Compound & System & Method & Remark & ΔE_ads for the molecularly adsorbed state (negative = stable) [eV] \\
\hline
clean copper (111) surface & isopropoxodimethylaluminium adsorbed on a full inhibitor layer of acetylacetone (enol) (bound by Hacac → C5H7O2* + ½ H2; 2.7 per nm²), A = 1.48 nm² per cell & r2SCAN+rVV10 & not checked against measurements; the inhibitors move aside, over an unknown barrier & -1.26 \\